compound & symmetry & system & method & remark & result \\
\hline
ordered NaTa$_{0.5}$Nb$_{0.5}$O$_{3}$ & C2 & - & PBE & - & average volume per atom 14.0 Å3/atom \\
Hg$_{2}$SnCdTeS$_{3}$ & I4/mmm & - & SevenNet-l3i5 (machine-learned potential) & - & E$_{form}$ -0.19 eV per atom \\
AlInB3N5 & Cm & - & PBE & doubtful: it includes the strain energy of another functional's geometry & E$_{form}$ -0.56 eV per atom \\
Si7C5Ge2 & P1 & neutral Ge vacancy (site 1 of 2), 28-atom cell & LDA & - & DOS within ~0.4 eV of E$_{F}$ 0.136 states/eV per atom \\